Computed values

BF3 on Rh(100)
functional: rev-vdW-DF2
change in zero-point energy upon adsorption: 0.01 eV
net Bader charge of the adsorbate: -0.07 e
adsorption-induced work function change at a coverage of one adsorbate per 1.16 nm²: -0.04 eV
highest harmonic wavenumber of the adsorbate: 1386 cm⁻¹

MoCl4 adsorbed on Mo/Si-terminated tetragonal MoSi2(110)
functional: rev-vdW-DF2
change in zero-point energy upon adsorption: 0.03 eV
net Bader charge of the adsorbate: -1.24 e
adsorption-induced work function change at a coverage of one adsorbate per 1.25 nm²: 0.47 eV
highest harmonic wavenumber of the adsorbate: 316 cm⁻¹

AlH2(N(CH3)2) adsorbate on the Al/Ru-terminated (110) surface of RuAl
functional: rev-vdW-DF2
change in zero-point energy upon adsorption: 0.01 eV
net Bader charge of the adsorbate: 0.58 e
adsorption-induced work function change at a coverage of one adsorbate per 1.01 nm²: -0.36 eV
highest harmonic wavenumber of the adsorbate: 2994 cm⁻¹

Al(C2H5)2Cl* on Al-terminated NiAl(100)
functional: rev-vdW-DF2
remark: some starts fell apart, so it may be short-lived
change in zero-point energy upon adsorption: -0.01 eV
net Bader charge of the adsorbate: -1.32 e
adsorption-induced work function change at a coverage of one adsorbate per 1.0 nm²: -0.26 eV
highest harmonic wavenumber of the adsorbate: 2987 cm⁻¹

H2O2 adsorbed on Pt(111)
functional: rev-vdW-DF2
remark: some starts fell apart, so it may be short-lived
change in zero-point energy upon adsorption: 0.02 eV
net Bader charge of the adsorbate: 0.04 e
adsorption-induced work function change at a coverage of one adsorbate per 1.29 nm²: -0.03 eV
highest harmonic wavenumber of the adsorbate: 3490 cm⁻¹